LaY3Al2 (Pmc21)
functional: r2SCAN meta-GGA
nearest-neighbour Y–Al distance: 3.06 Å
nearest-neighbour La–Al distance: 3.24 Å

Li6NI2Br (I4/m)
functional: r2SCAN meta-GGA
nearest-neighbour Li–N distance: 1.92 Å
nearest-neighbour Li–Br distance: 2.72 Å
nearest-neighbour Li–I distance: 2.98 Å

NbVIr2 (P4/mmm)
functional: r2SCAN meta-GGA
nearest-neighbour Nb–Ir distance: 2.74 Å
nearest-neighbour V–Ir distance: 2.74 Å

Sr3CeNp2N6 (C2/m)
functional: r2SCAN meta-GGA
nearest-neighbour Np–N distance: 2.39 Å
nearest-neighbour Ce–N distance: 2.44 Å
nearest-neighbour Sr–N distance: 2.71 Å

ZrTa4Nb (P-3m1)
functional: r2SCAN meta-GGA
shortest Ta–Ta distance: 2.87 Å
nearest-neighbour Ta–Nb distance: 2.89 Å
nearest-neighbour Zr–Nb distance: 2.89 Å

MgRh2Sn (Fm-3m)
functional: r2SCAN meta-GGA
nearest-neighbour Mg–Rh distance: 2.72 Å
nearest-neighbour Rh–Sn distance: 2.72 Å

Ca6AgAu3 (P2_1/m)
functional: r2SCAN meta-GGA
nearest-neighbour Ca–Au distance: 2.94 Å
nearest-neighbour Ag–Au distance: 3.02 Å

LaIrAsF (P4/nmm)
functional: r2SCAN meta-GGA
nearest-neighbour Ir–As distance: 2.49 Å
nearest-neighbour La–F distance: 2.60 Å

Sr2Fe2O5 (Pbam)
functional: r²SCAN+U
nearest-neighbour Fe–O distance: 1.89 Å
nearest-neighbour Sr–O distance: 2.55 Å

ordered Hf0.5Ti0.5Rh (Fm-3m)
functional: r2SCAN meta-GGA
nearest-neighbour Hf–Rh distance: 2.75 Å
nearest-neighbour Ti–Rh distance: 2.75 Å

RbPaS3 (Pm-3m)
functional: r²SCAN+rVV10
nearest-neighbour Pa–S distance: 2.62 Å
nearest-neighbour Rb–S distance: 3.70 Å

Rb3Li(SeO3)2 (P-3m1)
functional: r2SCAN meta-GGA
nearest-neighbour Se–O distance: 1.70 Å
nearest-neighbour Li–O distance: 2.38 Å
nearest-neighbour Rb–O distance: 2.89 Å

YAuTe2 (Cm)
functional: r²SCAN+rVV10
nearest-neighbour Au–Te distance: 2.70 Å
nearest-neighbour Y–Te distance: 3.00 Å
nearest-neighbour Y–Au distance: 3.02 Å

LaNi9In2 (P4/mbm)
functional: r2SCAN meta-GGA
shortest Ni–Ni distance: 2.37 Å
nearest-neighbour Ni–In distance: 2.65 Å
nearest-neighbour La–Ni distance: 3.05 Å

RaAl2As2O7 (R32)
functional: r2SCAN meta-GGA
nearest-neighbour Al–O distance: 1.69 Å
nearest-neighbour As–O distance: 1.78 Å
nearest-neighbour Ra–O distance: 2.91 Å

SrScMg4 (F-43m)
functional: r2SCAN meta-GGA
shortest Mg–Mg distance: 3.03 Å
nearest-neighbour Sc–Mg distance: 3.58 Å
nearest-neighbour Sr–Mg distance: 3.59 Å

BiMgO(PO4) (P2_1/c)
functional: r2SCAN meta-GGA
nearest-neighbour P–O distance: 1.54 Å
nearest-neighbour Mg–O distance: 2.01 Å
nearest-neighbour Bi–O distance: 2.14 Å

LaYIrGa (Amm2)
functional: r2SCAN meta-GGA
nearest-neighbour Ir–Ga distance: 2.60 Å
nearest-neighbour La–Ir distance: 2.81 Å
nearest-neighbour Y–Ga distance: 2.95 Å

KAg2MnCl8 (P-1)
functional: r²SCAN+U+rVV10
nearest-neighbour Mn–Cl distance: 2.29 Å
nearest-neighbour Ag–Cl distance: 2.44 Å
nearest-neighbour K–Cl distance: 3.16 Å

Ti3SiO (Cmcm)
functional: r2SCAN meta-GGA
nearest-neighbour Ti–O distance: 2.05 Å
nearest-neighbour Ti–Si distance: 2.53 Å

Ba2AgWO6 (C2/m)
functional: r2SCAN meta-GGA
nearest-neighbour W–O distance: 1.91 Å
nearest-neighbour Ag–O distance: 2.16 Å
nearest-neighbour Ba–O distance: 2.69 Å

Ba2TiSe4 (I4/mmm)
functional: r²SCAN+rVV10
nearest-neighbour Ti–Se distance: 2.48 Å
nearest-neighbour Ba–Se distance: 3.21 Å

ZrZn2Al (P4/mmm)
functional: r2SCAN meta-GGA
shortest Zn–Zn distance: 2.85 Å
nearest-neighbour Zr–Al distance: 2.85 Å

Zr3V3N (Fd-3m)
functional: r2SCAN meta-GGA
nearest-neighbour Zr–N distance: 2.28 Å
shortest V–V distance: 2.60 Å

La2YRhAl3Si2 (Amm2)
functional: r2SCAN meta-GGA
nearest-neighbour Rh–Al distance: 2.68 Å
nearest-neighbour Al–Si distance: 2.71 Å
nearest-neighbour Y–Rh distance: 2.88 Å
nearest-neighbour La–Rh distance: 2.98 Å

Hf3Ni2Pd2P4 (Pm)
functional: r2SCAN meta-GGA
nearest-neighbour Ni–P distance: 2.27 Å
nearest-neighbour Pd–P distance: 2.40 Å
nearest-neighbour Hf–P distance: 2.50 Å

Pu3Br3Cl4 (I-43d)
functional: r²SCAN+rVV10
nearest-neighbour Pu–Cl distance: 2.87 Å
nearest-neighbour Pu–Br distance: 3.15 Å

C-type thulium disilicate
functional: r2SCAN meta-GGA
nearest-neighbour Si–O distance: 1.62 Å
nearest-neighbour Tm–O distance: 2.20 Å

Sr3Cr2O6 (I4/mmm)
functional: r²SCAN+U
nearest-neighbour Cr–O distance: 1.87 Å
nearest-neighbour Sr–O distance: 2.46 Å

LaIn(PO4)2 (P-3)
functional: r2SCAN meta-GGA
nearest-neighbour P–O distance: 1.53 Å
nearest-neighbour In–O distance: 2.13 Å
nearest-neighbour La–O distance: 2.65 Å

AgBiSn2Se4 (P2/m)
functional: r²SCAN+rVV10
nearest-neighbour Ag–Se distance: 2.83 Å
nearest-neighbour Sn–Se distance: 2.92 Å
nearest-neighbour Bi–Se distance: 2.93 Å

NH4AgBr3 (P-4m2)
functional: r2SCAN meta-GGA
nearest-neighbour N–H distance: 1.03 Å
nearest-neighbour Ag–Br distance: 2.66 Å
nearest-neighbour H–Br distance: 2.68 Å